DFT results

With DFT (PBE), we obtain for cesium thallium bromide (CsTlBr3) (Pm-3m, #221) (-1.5% uniaxial strain along [110]) a N(E) within ~0.2 eV of E_F of 0.242 states/eV per atom, an energy difference ΔE with respect to the unstrained lattice of 0.475 meV atom⁻¹ and a uniaxial tensile stress (negative in compression) of -0.246 GPa. With WC, we obtain for zirconium nitride (ZrN) (P63/mmc, #194) a N(E) within ~0.2 eV of E_F of 0.267 states/eV per atom. Calculations on titanium silicide (TiSi) (Cmmm, #65) with DFT (PBEsol) yield a N(E) within ~0.2 eV of E_F of 0.568 states/eV per atom. Calculations on titanium molybdenum nitride (TiMoN2) (P-6m2, #187) (+1.5% uniaxial strain along [0001], other dimensions held) with DFT-LDA yield a N(E) within ~0.2 eV of E_F of 0.448 states/eV per atom. Calculations on B2 AlPd (Pm-3m, #221) (+1% biaxial strain in the (110) plane, other dimensions held) with rSCAN yield a N(E) within ~0.2 eV of E_F of 0.307 states/eV per atom and an avg. Fermi velocity v_F of 10.93 10⁵ m/s. Calculations on cubic VSrO3 (-0.5% biaxial strain in the (111) plane) with DFT (PBEsol) yield a N(E) within ~0.2 eV of E_F of 0.307 states/eV per atom, a maximum local spin moment of 0.000 Bohr magnetons, an energy difference ΔE with respect to the unstrained lattice of 0.750 meV atom⁻¹ and a mean in-plane normal stress in the tension-positive convention of -2.067 GPa. Calculations on hafnium titanium tantalum silicide (HfTiTa2Si4) (Pmm2, #25) with r2SCAN+rVV10 yield a N(E) within ~0.2 eV of E_F of 0.440 states/eV per atom. Calculations on TiHfCSi (R3m, #160) (+1.5% biaxial strain in the (0001) plane) with SCAN yield a N(E) within ~0.2 eV of E_F of 0.412 states/eV per atom and an avg. Fermi velocity v_F of 4.920 10⁵ m/s.